Calculated properties

InGaZnO4 in the amorphous state, In atom (bonded to 6 O; 2.97 Å from the defect) at interstitial H (charge -1; as a hydroxyl; nearest metals Zn at 2.5 Å, Ga at 2.6 Å, Ga at 2.6 Å, Zn at 2.7 Å and In at 3.0 Å) / r2SCAN meta-GGA (remark: such values missed their lab check, which had only other elements; a learned potential made the glass; it may ionize in a larger cell; metals trap two of the electrons, and in HSE06 such forms are almost never as stable as charge +1; includes a lasting rearrangement of the glass) / nuclear quadrupole interaction constant C_Q(¹¹⁵In) 186 MHz / asymmetry parameter η of the electric field gradient tensor 0.42